Calculated properties

Within r2SCAN+rVV10, Sc2Ta2W3Re2 (P-3m1, No. 164) is found to have a calculated density of 15.09 g/cm³, an energy relative to the most stable decomposition products of 244 meV atom⁻¹, an atomization energy per atom of 7.35 eV per atom and a total DOS at the Fermi energy of 0.68 per eV per atom.

Within DFT-r2SCAN, NaRhSn (Pnma, No. 62) is found to have a calculated density of 6.51 g/cm³, an energy relative to the most stable decomposition products of 57 meV atom⁻¹, an atomization energy per atom of 3.62 eV per atom and a total DOS at the Fermi energy of 0.39 per eV per atom.

CsY2Te3 (P-3m1, No. 164) was studied in r2SCAN+rVV10, where its calculated density equals 5.46 g/cm³, its energy relative to the most stable decomposition products equals 10 meV atom⁻¹, its atomization energy per atom equals 4.46 eV per atom and its total DOS at the Fermi energy equals 0.28 per eV per atom.

SrNb2O4 (Pmmn, No. 59) was studied in DFT-r2SCAN, where its calculated density equals 5.97 g/cm³ and its atomization energy per atom equals 6.61 eV per atom.

Within r2SCAN+U, perovskite YTiO3 (Pnma, No. 62) is found to have a calculated density of 5.28 g/cm³ and an energy relative to the most stable decomposition products of -42 meV atom⁻¹.

Be2TeO5 (C2/c, No. 15) was studied in DFT-r2SCAN, where its calculated density equals 4.80 g/cm³, its energy relative to the most stable decomposition products equals 137 meV atom⁻¹ and its atomization energy per atom equals 4.87 eV per atom.

Within DFT-r2SCAN, MgB2C2 (R-3c, No. 167) is found to have a calculated density of 2.45 g/cm³, an energy relative to the most stable decomposition products of 42 meV atom⁻¹ and an atomization energy per atom of 6.05 eV per atom.

TbAgSe2 (Pnma, No. 62) was studied in DFT-r2SCAN, where its calculated density equals 6.85 g/cm³ and its energy relative to the most stable decomposition products equals 10 meV atom⁻¹. Measurements on TbAgSe2 (tetragonal, AgYbS2 type, I41md) find a density of 7.17 g/cm³ (X-ray).

Within DFT-HSE06, Ni2PtIrO8 (Cmm2, No. 35) is found to have a calculated density of 8.89 g/cm³ and an energy relative to the most stable decomposition products of 148 meV atom⁻¹.

Within DFT-r2SCAN, Ta27Se8S4 (C2/m, No. 12) is found to have a calculated density of 12.52 g/cm³, an energy relative to the most stable decomposition products of 30 meV atom⁻¹, an atomization energy per atom of 6.86 eV per atom and a total DOS at the Fermi energy of 0.46 per eV per atom.

Within r2SCAN+rVV10, Na3PoF (Pm-3m, No. 221) is found to have a calculated density of 4.69 g/cm³, an energy relative to the most stable decomposition products of -8 meV atom⁻¹ and an atomization energy per atom of 3.11 eV per atom.

Within DFT-r2SCAN, LaGdUO6 (C2/m, No. 12) is found to have a calculated density of 8.42 g/cm³, an energy relative to the most stable decomposition products of 11 meV atom⁻¹ and an atomization energy per atom of 7.05 eV per atom.

Within DFT-r2SCAN, Ti7TaAu8 (P4mm) is found to have a calculated density of 12.85 g/cm³, an energy relative to the most stable decomposition products of 16 meV atom⁻¹, an atomization energy per atom of 4.69 eV per atom and a total DOS at the Fermi energy of 0.48 per eV per atom.

Ru8Zn2Si6H (Pm, No. 6) (without spin polarization) was studied in DFT-r2SCAN, where its calculated density equals 9.01 g/cm³, its atomization energy per atom equals 5.36 eV per atom and its total DOS at the Fermi energy equals 0.228 per eV per atom.

Ac2SnO (P3121) was studied in DFT-r2SCAN, where its calculated density equals 7.26 g/cm³, its energy relative to the most stable decomposition products equals 40 meV atom⁻¹ and its atomization energy per atom equals 5.25 eV per atom.

Within r2SCAN+rVV10, RaCd2As2 (Pnma) is found to have a calculated density of 7.21 g/cm³, an energy relative to the most stable decomposition products of -86 meV atom⁻¹ and an atomization energy per atom of 2.83 eV per atom.